First-principles data

Ba2 O9 Pb1 Ti3 (P3m1) / DFT (PBE) / CBM effective mass 1.95 m_0
rock-salt TiN (Fm-3m), (110) surface, 7.4 Å film / DFT (PBEsol) / average nearest-neighbor distance ⟨d_NN⟩ 2.014 angstrom / slab thickness between the outermost nuclei 5.894 angstrom / shortest interatomic distance 1.970 angstrom
2H-SnS2 (P-3m1), sheet, 3 layers / PBE+D3(BJ) / electron affinity χ 5.21 eV; vs experiment: SnS2 (P-3m1): electron affinity 4.24 eV
2H-PbI2 (P-3m1), sheet, 1 layer / DFT (LDA) / electron affinity χ 4.19 eV
In (R-3m), (0001) facet, 5.7 Å slab / PET-OMat-S (machine-learned potential) / E_surf 0.30 J/m2; vs experiment: In (I4/mmm): mean surface energy 0.63 J/m² (generally measured just below melting point)
In2GaAs2Sb (P-3m1), neutral As vacancy, under -0.8% of biaxial strain in the (0001) plane (on the ordered crystal's own axes), 24-atom cell, from the pure elements / DFT (PBE) / energy of formation 0.18 eV
Mn2 P2 S1 Se5, isolated sheet / DFT (PBE) (remark: not the ground state; doubtful: it includes the strain energy of another functional's geometry) / ΔE_mix vs. isostructural 2D MnPSe3 and 2D MnPS3 3.768 meV per atom
C1 Sn1 (P63mc), neutral tin vacancy (site 2 of 2), 32 atoms/cell / DFT (PBEsol) / mean outward relaxation of the nearest neighbours around the defect 0.215 angstrom / maximum host-atom displacement Δr_max 0.230 angstrom
A15 Mo3Ir / DFT (PBEsol) / electronic DOS in a window of about ±0.4 eV centered on the Fermi energy 1.076 states/eV per atom
Cl6 Cr1 V1, isolated sheet / MACE-MPA-0 (machine-learned potential) / E_f -1.32 eV atom⁻¹
Cs3 F1 Te1 (Pm-3m) / HSEsol / theoretical width of the largest electronic gap close to E_F 2.750 eV / theoretical occupied-unoccupied gap 2.750 eV
Ge1 Si1 Ti1 Zr1 (Pm), neutral carbon interstitial defect, 32 atoms/cell / DFT (r2SCAN) / electronic DOS in a window of about ±0.4 eV centered on the Fermi energy 0.362 states/eV per atom
Ge1 Hf1 O4 (P2/c), (001) facet, 4.9 Å slab / WC / ionization potential 5.51 eV
Br6 Ca1 Cs2 Zn1 (Fm-3m) / PBEsol+U / theoretical E_gap 2.39 eV
Hf1 O4 Zr1 (P-4m2), substitutional nitrogen on the oxygen site (next to 2 Hf), 25% N-doped, under -1% (001) epitaxial strain / SCAN / total magnetization of the cell 1 μB / maximum atom-resolved spin moment 0.502 μB
Ca1 Cl6 Rb2 Sn1 (R3), substitutional barium on the rubidium site (site 1 of 2), 1/6 substitution / HSE06@PBE / theoretical width of the largest electronic gap close to E_F 2.680 eV / theoretical occupied-unoccupied gap 1.742 eV / total magnetization of the cell 1 μB / maximum atom-resolved spin moment 0.242 μB
ZnAl2 (P-3m1), (10-10) surface, 9.7 Å film / PBE+D3 / theoretical E_gap 0.00 eV
N4 Nb2 Ta1 Ti1 (P3m1), substitutional antimony on the tantalum site, 1/4 substitution / DFT (PBE) / electronic DOS in a window of about ±0.4 eV centered on the Fermi energy 0.321 states/eV per atom
As2 Ge1 Mg1 (Pna21) / PBEsol+D3 (remark: doubtful: it includes the strain energy of another functional's geometry) / E_f -0.24 eV atom⁻¹
BeCdSSe (R3m) / DFT (LDA) / lattice parameter a 3.817 angstrom / lattice parameter c 19.05 angstrom
Ag2 Al1 Ga1 Se4 (I-4), neutral aluminum vacancy, 32-site supercell, all Δμ = 0 relative to the elemental phases / DFT (PBE) (remark: doubtful: it includes the strain energy of another functional's geometry) / energy of formation 3.62 eV
Ag2 In1 (R-3m), (11-20) facet, 4.7 Å slab / DFT (PBE) / E_surf 0.60 J/m2
F1 Ta1 V1 (Cm), (010) facet, 6.1 Å slab / DFT (PBEsol) / work function Φ 3.35 eV
C3 Ge2 Si3 Sn2 (R3m), substitutional indium on the germanium site (site 2 of 2), 12.5% In doping / DFT (PBEsol) / lattice parameter a 3.583 angstrom / lattice parameter c 45.38 angstrom / average nearest-neighbor distance at the 4-coordinate dopant site 2.471 angstrom / relative change in mean atomic volume 1.008 %
Ag1 Cu1 I2 (P3m1), neutral iodine vacancy (next to 1 Ag and 3 Cu), 36-site supercell, all Δμ = 0 relative to the elemental phases / r²SCAN+rVV10 / energy of formation 3.94 eV
stishovite (SiO2) (P42/mnm), substitutional boron on the silicon site, 1/8 substitution / DFT (PBE) (remark: doubtful: it includes the strain energy of another functional's geometry) / substitution energy 4.77 eV
Ag1 Co1 (P-6m2), (11-20) facet, 6.6 Å slab / DFT (LDA) / total magnetic moment per atom 0.80 μB per atom
WSiC2 (P63mc), (11-20) surface, 7.7 Å film / PW91 (remark: doubtful: it includes the strain energy of another functional's geometry) / E_surf 1.92 J/m2
Ga1 In2 N6 Sc3 (R3) / DFT (PBE) / E_f -0.84 eV atom⁻¹
Mg3 O4 Zn1 (Pm-3m) / DFT (PBEsol) / static k value 12.7
In1 Te1, isolated sheet / AM05 / theoretical width of the largest electronic gap close to E_F 1.746 eV / theoretical occupied-unoccupied gap 1.746 eV
Nb2 Sn6 V4 Y1 (C222) / DFT (PBEsol) / electronic DOS in a window of about ±0.4 eV centered on the Fermi energy 0.622 states/eV per atom